Calculated properties

Within DFT-r2SCAN, Hf3MnFe8 (No. 160) is found to have a maximum local moment m_max of 3.65 Bohr magnetons, a spontaneous magnetization of 1.32 T, an absolute spin polarisation at the Fermi level of 5 % and an E(lowest non-FM order) − E(FM) of 81 meV per magnetic atom.